harmonic transition-state theory on rev-vdW-DF2 run on the reaction SiH3Cl* → SiH3* + Cl* on Co/Si-terminated CoSi(100) precovered with 1.9 (Cp) per nm², 1.56 nm² cell (remark: this method missed its lab check on clean surfaces' barriers; it may split as it lands; the barrier may be too high, as the path starts above the reactants' lowest state) finished: lg(k_fwd/s⁻¹) at 200 °C = 6.6, lg(k_fwd/s⁻¹) at 300 °C = 7.7, lg(k_fwd/s⁻¹) at 400 °C = 8.5
harmonic transition-state theory on r2SCAN+rVV10//rev-vdW-DF2 run on reaction Ru(EtCp)(dmpd)* → Ru(cyclo[C(CH2CH3)CCHCHCH])(dmpd)* + H* on Ru(10-15) precovered with 11.8 H per nm², 1.69 nm² cell, dmpd: 2,4-dimethylpentadienyl (remark: the same calculation in rev-vdW-DF2 missed its lab check on clean surfaces' barriers; the barrier may be far too high, as the path may not begin at the reactant's lowest pose; may be too fast, as any rise to the separated fragments isn't counted) finished: lg(k_fwd/s⁻¹) at 200 °C = 4.5, lg(k_fwd/s⁻¹) at 300 °C = 6.0, lg(k_fwd/s⁻¹) at 400 °C = 7.1, log10 of the reactive sticking probability at 300 °C, assuming no blocking by the layer = 0.0
harmonic transition-state theory on r2SCAN+rVV10//rev-vdW-DF2 run on the reaction HCOOH* → COOH* + H* on Rh(111) precovered with 1.9 (EtCp) per nm², 1.57 nm² cell (remark: the same calculation in rev-vdW-DF2 missed its lab check on clean surfaces' barriers; the slab's lower magnetic state isn't used) finished: lg(k_fwd/s⁻¹) at 200 °C = 8.8, lg(k_fwd/s⁻¹) at 300 °C = 9.5, lg(k_fwd/s⁻¹) at 400 °C = 10.0, log10 of the reverse rate coefficient in s⁻¹ per surface site at 300 °C, for unit coverages of the reacting species = 1.9
harmonic transition-state theory on r2SCAN+rVV10//rev-vdW-DF2 run on Al(C2H5)2Cl* → Al(C2H5)2* + Cl* on the Al-terminated D0₂₃ ZrAl3(110) surface (remark: the same calculation in rev-vdW-DF2 missed its lab check on barriers; a reactant or product has no intact minimum) finished: lg(k_fwd/s⁻¹) at 200 °C = 10.9, lg(k_fwd/s⁻¹) at 300 °C = 11.2, lg(k_fwd/s⁻¹) at 400 °C = 11.4, log10 of the reaction probability per incident gas molecule at 300 °C = 0.0
harmonic transition-state theory on rev-vdW-DF2 run on reaction SiH3N(CH3)2* → N(CH3)2* + SiH3* on Si-terminated PtSi(011) (axes b < a < c) precovered with 3.8 PF3 per nm², periodic surface cell of 1.58 square nanometres (remark: this method missed its lab check on clean surfaces' barriers; the layer rearranges into a lower form than its reference; the barrier may be far too high, as the path may not begin at the reactant's lowest pose; counts from the reactant's rearranged layer; the top may be too high, as its layer is in a higher form than the reactant's; may be too fast, as any rise to the separated fragments isn't counted) finished: lg(k_fwd/s⁻¹) at 200 °C = 0.8, lg(k_fwd/s⁻¹) at 300 °C = 2.9, lg(k_fwd/s⁻¹) at 400 °C = 4.3
harmonic transition-state theory on r2SCAN+rVV10//rev-vdW-DF2 run on the reaction MoN(PF3)2* → MoN(PF3)* + PF3* on Mo/N-terminated β-Mo2N(001) (remark: the same calculation in rev-vdW-DF2 missed its lab check on barriers; the barrier may be too low, as DFT didn't follow the whole path; an earlier saddle may be higher) finished: lg(k_fwd/s⁻¹) at 200 °C = 2.0, lg(k_fwd/s⁻¹) at 300 °C = 3.9, lg(k_fwd/s⁻¹) at 400 °C = 5.2
harmonic transition-state theory on r2SCAN+rVV10//rev-vdW-DF2 run on reaction Rh(acac)2* + H* → Rh(acac)* + Hacac* on Al/Rh-terminated RhAl(110), Hacac: acetylacetone (enol), acac: acetylacetonate (remark: the same calculation in rev-vdW-DF2 missed its lab check on barriers; the saddle is only one stage's, and another may be higher; a lower path, on which other bonds change too, may exist; the barrier may be far too high, as the path may not begin at the reactant's lowest pose; DFT didn't follow the whole path) finished: lg(k_f/s⁻¹) at 300 °C, site-normalised, unit coverages = -2.6, lg(k_f/s⁻¹) at 400 °C, site-normalised, unit coverages = -0.1, log10 of the reverse rate coefficient in s⁻¹ per surface site at 300 °C, for unit coverages of the reacting species = 2.0
harmonic transition-state theory on optB88-vdW//rev-vdW-DF2 run on CH3NH* → CH3* + NH* on the Al/Cu-terminated η2-CuAl(001) surface, indexed with b < c < a (remark: the same calculation in rev-vdW-DF2 missed its lab check on barriers) finished: lg(k_fwd/s⁻¹) at 200 °C = -8.0, lg(k_fwd/s⁻¹) at 300 °C = -4.1, lg(k_fwd/s⁻¹) at 400 °C = -1.4, log10 of the reverse rate coefficient in s⁻¹ per surface site at 300 °C, for unit coverages of the reacting species = -7.9
harmonic transition-state theory on optB88-vdW//rev-vdW-DF2 run on the reaction Ti(CH3)2Cp2* → Ti(cyclo[CCHCHCHCH])(CH3)2(Cp)* + H* on Si-terminated C54-TiSi2(111) precovered with 5.5 I per nm², 1.82 nm² cell (remark: the same calculation in rev-vdW-DF2 missed its lab check on clean surfaces' barriers; the surface itself rearranges; the layer rearranges into a higher form than its reference, and a lower one may exist; may be too fast, as any rise to the separated fragments isn't counted) finished: lg(k_fwd/s⁻¹) at 200 °C = -3.5, lg(k_fwd/s⁻¹) at 300 °C = -0.8, lg(k_fwd/s⁻¹) at 400 °C = 1.1, log10 of the reactive sticking probability at 300 °C, assuming no blocking by the layer = -11.8
harmonic transition-state theory on r2SCAN+rVV10//rev-vdW-DF2 run on SiHCH3(ads) → SiCH3(ads) + H(ads) on NiSi(010) (Ni/Si termination, b < a < c) (remark: the same calculation in rev-vdW-DF2 missed its lab check on barriers; no saddle was found on the path) finished: lg(k_fwd/s⁻¹) at 200 °C = 11.7, lg(k_fwd/s⁻¹) at 300 °C = 12.0, lg(k_fwd/s⁻¹) at 400 °C = 12.3, log10 of the reverse rate coefficient in s⁻¹ per surface site at 300 °C, for unit coverages of the reacting species = 10.2
harmonic transition-state theory on r2SCAN+rVV10//rev-vdW-DF2 run on reaction MoH2Cp2* → MoH2(Cp)* + (Cp)* on Mo(321) (remark: the same calculation in rev-vdW-DF2 missed its lab check on barriers; an adsorbate's ring lies on the surface, and has nearly left its metal; the saddle has no imaginary mode on a rigid slab; it probably has a faster way to split) finished: lg(k_fwd/s⁻¹) at 200 °C = 12.5, lg(k_fwd/s⁻¹) at 300 °C = 12.6, lg(k_fwd/s⁻¹) at 400 °C = 12.6
harmonic transition-state theory on r2SCAN+rVV10//rev-vdW-DF2 run on MoI* + H* → Mo* + HI* on the silicon-terminated (110) surface of Mo5Si3 (remark: the same calculation in rev-vdW-DF2 missed its lab check on barriers; the path's real top is probably higher; only an estimate, as no saddle converged) finished: lg(k_f/s⁻¹) at 200 °C, site-normalised, unit coverages = -18.1, lg(k_f/s⁻¹) at 300 °C, site-normalised, unit coverages = -12.6, lg(k_f/s⁻¹) at 400 °C, site-normalised, unit coverages = -8.7, log10 of the reverse rate coefficient in s⁻¹ per surface site at 300 °C, for unit coverages of the reacting species = 11.0
harmonic transition-state theory on RPBE//rev-vdW-DF2 run on *Al(CH3)ClF → *Al(CH3)Cl + *F on the Al/Ru-terminated RuAl(110) facet (remark: no saddle was found on the path) finished: lg(k_fwd/s⁻¹) at 200 °C = 7.5, lg(k_fwd/s⁻¹) at 300 °C = 8.7, lg(k_fwd/s⁻¹) at 400 °C = 9.5, log10 of the reaction probability per incident gas molecule at 300 °C = -0.7
harmonic transition-state theory on optB88-vdW//rev-vdW-DF2 run on Pt–ring bond cleavage in adsorbed Pt(cyclo[C(CH2)CHCHCHCH]) on Pt(111), giving Pt* and cyclo[C(CH2)CHCHCHCH]* (remark: the same calculation in rev-vdW-DF2 missed its lab check on barriers; an adsorbate's ring lies on the surface, and has nearly left its metal) finished: lg(k_fwd/s⁻¹) at 200 °C = 8.1, lg(k_fwd/s⁻¹) at 300 °C = 8.9, lg(k_fwd/s⁻¹) at 400 °C = 9.4
harmonic transition-state theory on RPBE//rev-vdW-DF2 run on the reaction SiI2OH* → SiIOH* + I* on Si-terminated hexagonal MoSi2(10-11) (remark: the barrier may be too low, as DFT didn't follow the whole path) finished: lg(k_fwd/s⁻¹) at 200 °C = 11.6, lg(k_fwd/s⁻¹) at 300 °C = 11.8, lg(k_fwd/s⁻¹) at 400 °C = 12.0
harmonic transition-state theory on RPBE//rev-vdW-DF2 run on reaction Cu(iPr-amd)* + H* → Cu* + HiPr-amd* on Al-terminated θ-CuAl2(001) precovered with 16.4 H per nm², 1.83 nm² cell, HiPr-amd: N,N'-diisopropylacetamidine, iPr-amd: N,N'-diisopropylacetamidinate (remark: the surface itself rearranges; the layer rearranges into a higher form than its reference, and a lower one may exist; the barrier may be too high, as the path starts above the reactants' lowest state; may include a further rebuilding of the surface; the barrier may be too low, as DFT didn't follow the whole path; may be too fast, as any rise to the separated fragments isn't counted) finished: lg(k_f/s⁻¹) at 200 °C, site-normalised, unit coverages = -10.2, lg(k_f/s⁻¹) at 300 °C, site-normalised, unit coverages = -6.0, lg(k_f/s⁻¹) at 400 °C, site-normalised, unit coverages = -3.1
harmonic transition-state theory on rev-vdW-DF2 run on reaction Ni(CH2CHCH2)(Cp)* → Ni(cyclo[CCHCHCHCH])(CH2CHCH2)* + H* on Ni-terminated δ-Ni2Si(100) (axes b < a < c) precovered with 3.8 Cl per nm², periodic surface cell of 1.05 square nanometres (remark: this method missed its lab check on clean surfaces' barriers; the layer rearranges into a higher form than its reference, and a lower one may exist; may be too fast, as any rise to the separated fragments isn't counted) finished: lg(k_fwd/s⁻¹) at 200 °C = 0.7, lg(k_fwd/s⁻¹) at 300 °C = 2.9, lg(k_fwd/s⁻¹) at 400 °C = 4.5, log10 of the reactive sticking probability at 300 °C, assuming no blocking by the layer = 0.0
harmonic transition-state theory on RPBE//rev-vdW-DF2 run on the reaction Ti(N(CH3)2)4* + H* → Ti(N(CH3)2)3* + HN(CH3)2* on Si/Ti-terminated Ti5Si3(0001) (remark: the program warned about an electronic state; an H atom lies under the surface at this top, so a lower path may exist; a much lower path may exist; only an estimate, as no saddle converged) finished: lg(k_f/s⁻¹) at 200 °C, site-normalised, unit coverages = -7.6, lg(k_f/s⁻¹) at 300 °C, site-normalised, unit coverages = -3.9, lg(k_f/s⁻¹) at 400 °C, site-normalised, unit coverages = -1.3, log10 of the reverse rate coefficient in s⁻¹ per surface site at 300 °C, for unit coverages of the reacting species = -2.8
harmonic transition-state theory on rev-vdW-DF2 run on CH3CH(CH3)OH* → CH3CH(CH3)O* + H* on Ir(111) precovered with 7.8 Cl/nm², periodic surface cell of 1.03 square nanometres (remark: this method missed its lab check on clean surfaces' barriers; the layer rearranges into a higher form than its reference, and a lower one may exist; the barrier may be too high, as the path starts above the reactants' lowest state; the search may have missed a lower arrangement of the layer; may be too fast, as any rise to the separated fragments isn't counted) finished: lg(k_fwd/s⁻¹) at 200 °C = 0.9, lg(k_fwd/s⁻¹) at 300 °C = 3.0, lg(k_fwd/s⁻¹) at 400 °C = 4.5
harmonic transition-state theory on r2SCAN+rVV10//rev-vdW-DF2 run on reaction Ni(tmeda)Cl2* → Ni(CH3N(CH2)CH2CH2N(CH3)CH3)Cl2* + H* on Al/Ni-terminated NiAl(110) precovered with 21.9 Ni per nm², 1.64 nm² cell, tmeda: tetramethylethylenediamine (remark: the same calculation in rev-vdW-DF2 missed its lab check on clean surfaces' barriers; may include the slab's own magnetism; the program warned about an electronic state; an adsorbed state may be short-lived; may be too fast, as any rise to the separated fragments isn't counted; may be bound too weakly, as this method favours another spin) finished: lg(k_fwd/s⁻¹) at 200 °C = 5.1, lg(k_fwd/s⁻¹) at 300 °C = 6.3, lg(k_fwd/s⁻¹) at 400 °C = 7.3
harmonic transition-state theory on RPBE//rev-vdW-DF2 run on the reaction Ir(C2H4)2(Cp)* → Ir(C2H4)2* + (Cp)* on Si-terminated IrSi(011) (axes b < a < c) (remark: the barrier may be far too high, as the path may not begin at the reactant's lowest pose; DFT didn't follow the whole path; the reactant is unbound in this method, so this means little) finished: lg(k_fwd/s⁻¹) at 200 °C = 9.0, lg(k_fwd/s⁻¹) at 300 °C = 9.9, lg(k_fwd/s⁻¹) at 400 °C = 10.6
harmonic transition-state theory on r2SCAN+rVV10//rev-vdW-DF2 run on the reaction WBr* → W* + Br* on Si-terminated tetragonal WSi2(112) precovered with 14.5 Si per nm², 1.24 nm² cell (remark: the same calculation in rev-vdW-DF2 missed its lab check on clean surfaces' barriers; the surface itself rearranges; the layer rearranges into a lower form than its reference; the barrier may be too high, as the path starts above the reactants' lowest state; the search may have missed a lower arrangement of the layer) finished: lg(k_fwd/s⁻¹) at 200 °C = 5.1, lg(k_fwd/s⁻¹) at 300 °C = 6.3, lg(k_fwd/s⁻¹) at 400 °C = 7.2
harmonic transition-state theory on RPBE//rev-vdW-DF2 run on the reaction Ni(C2H5)Cl* → Ni(C2H4)Cl* + H* on Al-terminated Ni2Al3(10-11) (remark: the barrier may be too low, as DFT didn't follow the whole path) finished: lg(k_fwd/s⁻¹) at 200 °C = 9.1, lg(k_fwd/s⁻¹) at 300 °C = 9.7, lg(k_fwd/s⁻¹) at 400 °C = 10.2
harmonic transition-state theory on r2SCAN+rVV10//rev-vdW-DF2 run on reaction Zr(MeCp)2(CH3)* → Zr(MeCp)2* + CH3* on Si-terminated ZrSi2(021) (axes c < a < b) (remark: the same calculation in rev-vdW-DF2 missed its lab check on barriers; the barrier may be too low, as DFT didn't follow the whole path) finished: lg(k_fwd/s⁻¹) at 200 °C = 7.2, lg(k_fwd/s⁻¹) at 300 °C = 8.3, lg(k_fwd/s⁻¹) at 400 °C = 9.0, log10 of the reverse rate coefficient in s⁻¹ per surface site at 300 °C, for unit coverages of the reacting species = -3.2
harmonic transition-state theory on rev-vdW-DF2 run on reaction Hf(cyclo[CCHCHCHCH])(Cp)* → Hf(Cp)* + cyclo[CCHCHCHCH]* on Hf/N-terminated HfN(100) (remark: this method missed its lab check on barriers; DFT didn't follow the whole path) finished: lg(k_fwd/s⁻¹) at 200 °C = -5.2, lg(k_fwd/s⁻¹) at 300 °C = -2.1, lg(k_fwd/s⁻¹) at 400 °C = 0.1, log10 of the reverse rate coefficient in s⁻¹ per surface site at 300 °C, for unit coverages of the reacting species = 8.2
harmonic transition-state theory on optB88-vdW//rev-vdW-DF2 run on AlI3* → AlI2* + I* on Br-precovered, Al-terminated Al3Ti(110) (8.6 Br/nm²), periodic surface cell of 1.4 square nanometres (remark: the same calculation in rev-vdW-DF2 missed its lab check on clean surfaces' barriers; the surface itself rearranges; the layer rearranges into a lower form than its reference; an adsorbed state may be short-lived; it may split as it lands; the layer has a lower arrangement that the search missed; counts from the reactant's rearranged layer; the top may be too high, as its layer is in a higher form than the reactant's; may include a further rebuilding of the surface; may be too fast, as any rise to the separated fragments isn't counted) finished: lg(k_fwd/s⁻¹) at 200 °C = -5.4, lg(k_fwd/s⁻¹) at 300 °C = -2.4, lg(k_fwd/s⁻¹) at 400 °C = -0.2
harmonic transition-state theory on rev-vdW-DF2 run on reaction Co(tmeda)Cl2* → Co(tmeda)Cl* + Cl* on Si-terminated CoSi2(111) precovered with 8.1 Cl per nm², 1.49 nm² cell, tmeda: tetramethylethylenediamine (remark: this method missed its lab check on clean surfaces' barriers; the surface itself rearranges; the barrier may be far too high, as the path may not begin at the reactant's lowest pose; only an estimate, as no saddle converged; may be too fast, as any rise to the separated fragments isn't counted) finished: lg(k_fwd/s⁻¹) at 200 °C = -8.3, lg(k_fwd/s⁻¹) at 300 °C = -4.7, lg(k_fwd/s⁻¹) at 400 °C = -2.1
harmonic transition-state theory on rev-vdW-DF2 run on reaction Al(EtCp)I2* → Al(EtCp)I* + I* on Al/Ir-terminated IrAl(110) (remark: this method missed its lab check on barriers; an adsorbate's ring lies on the surface, and has nearly left its metal; DFT didn't follow the whole path) finished: lg(k_fwd/s⁻¹) at 200 °C = 12.1, lg(k_fwd/s⁻¹) at 300 °C = 12.1, lg(k_fwd/s⁻¹) at 400 °C = 12.1, log10 of the reverse rate coefficient in s⁻¹ per surface site at 300 °C, for unit coverages of the reacting species = 8.3
harmonic transition-state theory on r2SCAN+rVV10//rev-vdW-DF2 run on reaction TaF* → Ta* + F* on Si-terminated TaSi2(10-12) precovered with 3.9 Cl per nm², periodic surface cell of 1.53 square nanometres (remark: the same calculation in rev-vdW-DF2 missed its lab check on clean surfaces' barriers) finished: lg(k_fwd/s⁻¹) at 200 °C = -1.9, lg(k_fwd/s⁻¹) at 300 °C = 0.6, lg(k_fwd/s⁻¹) at 400 °C = 2.3
harmonic transition-state theory on optB88-vdW//rev-vdW-DF2 run on splitting of Al(CH3)3Cl* into co-products Al(CH3)2Cl* and CH3* on the (111) face of nickel (remark: the same calculation in rev-vdW-DF2 missed its lab check on barriers; a bond is so stretched that an adsorbate may be little more than its pieces; only an estimate, as no saddle converged) finished: lg(k_fwd/s⁻¹) at 200 °C = 11.9, lg(k_fwd/s⁻¹) at 300 °C = 12.0, lg(k_fwd/s⁻¹) at 400 °C = 12.0
harmonic transition-state theory on r2SCAN+rVV10//rev-vdW-DF2 run on elementary step SiH2Cl2* → Cl* + SiH2Cl* on an Si-terminated MnP-type RhSi(011) slab (lattice setting b < a < c) carrying 12.6 preadsorbed Si per nm², periodic surface cell of 1.58 square nanometres (remark: the same calculation in rev-vdW-DF2 missed its lab check on clean surfaces' barriers; the search may have missed a lower arrangement of the layer) finished: lg(k_fwd/s⁻¹) at 200 °C = 5.6, lg(k_fwd/s⁻¹) at 300 °C = 6.7, lg(k_fwd/s⁻¹) at 400 °C = 7.5, log10 of the reaction probability per incident gas molecule at 300 °C = -5.6
harmonic transition-state theory on rev-vdW-DF2 run on decomposition of surface-bound SiF4 to surface-bound SiF3 and F on Si-terminated Mo3Si(110) bearing an F precoverage of 14.8 per nm², periodic surface cell of 1.35 square nanometres (remark: this method missed its lab check on clean surfaces' barriers; the surface itself rearranges; the layer rearranges into a lower form than its reference; the layer has a lower arrangement that the search missed; the barrier may be too high, as the path starts above the reactants' lowest state; counts from the reactant's rearranged layer; the top may be too high, as its layer is in a higher form than the reactant's; may include a further rebuilding of the surface) finished: lg(k_fwd/s⁻¹) at 200 °C = -16.4, lg(k_fwd/s⁻¹) at 300 °C = -11.7, lg(k_fwd/s⁻¹) at 400 °C = -8.3